Simulation summary

[r2SCAN] orthorhombic BaLaGa3O7 (Cmm2, No. 35), (201) surface plane (remark: may be polar): surface energy γ = 1.15 J m-2
[r2SCAN] orthorhombic CaLaAlO4 (P2_12_12_1, No. 19): net magnetization = 0.00 Bohr magnetons per atom
[r2SCAN+rVV10] monoclinic Sr2PH (P2_1/c, No. 14): atomic volume = 24.5 Å³/atom
[r2SCAN] tetragonal Ti5Nb2O14 (P4_2/mnm, No. 136): theoretical density = 4.72 g cm⁻³, energy above the convex hull of competing phases = 13 meV/atom, cohesive energy of the solid = 6.79 eV/atom